compound; symmetry; theory; largest atomic magnetic moment [Bohr magnetons]; saturation magnetic polarisation Js [T]; Fermi-level spin polarization magnitude [%]; lowest energy among non-FM spin configurations, referenced to FM [meV per magnetic atom]
Fe3GeSi2; P6/mmm; r2SCAN meta-GGA; 2.02; 0.00; 0.00; -20.6
Zr-Mn-Ga-Sn compound ZrMn6GaSn5; P-6m2; r2SCAN meta-GGA; 3.52; 0.00; 0.00; -11
FePd5As (iron palladium arsenide); P4/mmm; r2SCAN meta-GGA; 3.66; 0.00; 0.00; -42.3
Sc-Co compound Sc3Co2; R-3; r2SCAN meta-GGA; 0.79; 0.00; 0.00; -11